With r²SCAN+U+rVV10, we obtain for Sn2MnO2Br2 [C2/m, #12] a computed band gap of 2.27 eV.